Calculations on the etch step (*O)2(*SiCl)SiCl + Cl(g) → (*O)2SiCl2 + *SiCl• (Cl• breaking the Si-Si dimer bond; O inserted in two of its back bonds) on Si(100)-(2×1), with one Cl on each dimer atom (1.18 nm² cell) with RPBE//r2SCAN+rVV10 (remark: not checked against measurements; without the halogen atom's spin-orbit coupling) yield an adsorption energy before reaction (negative if bound) of -0.07 eV.

Calculations on the reaction Fe(CO)5 → Fe(CO)4* + CO (neutral ligand's displacement) on α-cristobalite SiO2(101) with 4.9 Q3 silanols (single Si-OH) per nm² (1.63 nm² supercell) with ωB97M-V//r2SCAN+rVV10 (remark: not checked against measurements) yield an adsorption energy before reaction (negative if bound) of -0.55 eV, a reaction energy (from the separated reactants to the separated products) of 0.72 eV, a reaction energy (from the separated reactants to the adsorbed products, before desorption) of 0.51 eV and a desorption energy of the gaseous product of 0.21 eV.